Computed values

Formula, Symmetry, Method, Result
tetragonal Y₂Ni₃RuGa₄, P4̄m2, DFT (r2SCAN), interband ε2 (0.5 eV) 82; interband ε2 (0.75 eV) 49; interband ε2 (1 eV) 36; interband ε2 (1.25 eV) 30; interband ε2 (1.5 eV) 22; interband ε2 (2 eV) 16
orthorhombic BaPdAl₄, Pmma, DFT (r2SCAN), interband ε2 (0.5 eV) 40; interband ε2 (0.75 eV) 38; interband ε2 (1 eV) 29; interband ε2 (1.25 eV) 29; interband ε2 (1.5 eV) 31; interband ε2 (2 eV) 21
hexagonal CsMo₃Te₃, P6₃/m, r2SCAN+rVV10, interband ε2 (3 eV) 11; interband ε2 (5 eV) 9.5
cubic MoFe₄Ni, F4̄3m, DFT (r2SCAN), interband ε2 (0.5 eV) 56; interband ε2 (0.75 eV) 85; interband ε2 (1 eV) 60; interband ε2 (1.25 eV) 48; interband ε2 (1.5 eV) 37; interband ε2 (2 eV) 27
In4Ga5, I4/mmm, DFT (r2SCAN), interband ε2 (0.5 eV) 147; interband ε2 (0.75 eV) 86; interband ε2 (1 eV) 64; interband ε2 (1.25 eV) 45; interband ε2 (1.5 eV) 34; interband ε2 (2 eV) 18
tetragonal ZrPt₆Cd, P4/mmm, DFT (r2SCAN), interband ε2 (3 eV) 17; interband ε2 (5 eV) 8.7
hexagonal Hf₄ZnC₂Sb, P6̄m2, DFT (r2SCAN), interband ε2 (0.5 eV) 78; interband ε2 (0.75 eV) 52; interband ε2 (1 eV) 35; interband ε2 (1.25 eV) 31; interband ε2 (1.5 eV) 22; interband ε2 (2 eV) 17
orthorhombic SrPtZn₂Ga, Imm2, DFT (r2SCAN), interband ε2 (3 eV) 6.7; interband ε2 (5 eV) 5.6
tetragonal Zr₂MnZn, P4/mmm, DFT (r2SCAN), interband ε2 (3 eV) 15; interband ε2 (5 eV) 8.9
La2Pt4AgGe3, P-4m2, DFT (r2SCAN), interband ε2 (3 eV) 10; interband ε2 (5 eV) 8.0
orthorhombic europium digermanide (EuGe₂), Cmmm, DFT (r2SCAN), interband ε2 (3 eV) 9.4; interband ε2 (5 eV) 7.9
cubic Ca₅Ni₆Ge₆, Im3̄m, DFT (r2SCAN), interband ε2 (0.5 eV) 49; interband ε2 (0.75 eV) 21; interband ε2 (1 eV) 21; interband ε2 (1.25 eV) 13; interband ε2 (1.5 eV) 12; interband ε2 (2 eV) 19
tetragonal Ta₄CuP, P4/mcc, DFT (r2SCAN), interband ε2 (3 eV) 18; interband ε2 (5 eV) 11
monoclinic Th₃B₂C₃, P2/m, DFT (r2SCAN), interband ε2 (3 eV) 8.5; interband ε2 (5 eV) 6.5
tetragonal Ti₃Rh₂Cu, P4/mmm, DFT (r2SCAN), interband ε2 (3 eV) 15; interband ε2 (5 eV) 12
tetragonal NbVRu, P4/nmm, DFT (r2SCAN), interband ε2 (3 eV) 31; interband ε2 (5 eV) 13